intermetallic ZnTi5 [P-6m2, no. 187] by WC → mean density of states in a window of roughly ±0.2 eV centred on EF 0.961 states/eV per atom